free-standing (101) slab of tetragonal (P42/nmc) HfO2 with 6 cation layers, indexed on a 3.6 × 3.6 × 5.2 Å cell, bare, doped with 1 Be for Hf and 1 O vacancy per 45 Å² cell, dopants in the outermost cation layer
functional: LDA on r2SCAN+rVV10 geometries
remark: the same calculation in r2SCAN+rVV10 missed its lab check; the doped film is only metastable; the doped film is only metastable with the dopants in the middle
segregation energy from the film's middle (negative if favorable): -1.968 eV per Be